First-principles data

Task: estimate the LDA result for ordered Hf0.5Zr0.5S2 in P-3m1 (under uniaxial strain of -2.4% in the [1-100] direction).
Answer: reciprocal of the direction-averaged inverse hole effective mass 0.537 m_0

Task: estimate the PBE result for AuCr2MnO4 in C2/m.
Answer: net magnetization 1.25 μB/atom